Simulation summary

HSE06 ΔSCF on r²SCAN geometries run on non-crystalline In-Ga oxide of metal composition In:Ga = 2:1, In atom (neighbours O at 2.12, 2.14, 2.15, 2.20, 2.21 and 2.22 Å; nearest metal Ga at 3.15 Å; 2.69 Å from the defect) at interstitial H (charge +1; as a hydroxyl; nearest metals In at 2.5 Å, In at 2.7 Å, Ga at 2.7 Å, In at 2.7 Å and In at 2.9 Å) (remark: not checked against measurements; a learned potential made the glass; without the cell's charged background, about 0.2 eV higher per unit of positive charge) finished: In 3d binding energy relative to the average for indium in the defect-free film = 0.30 eV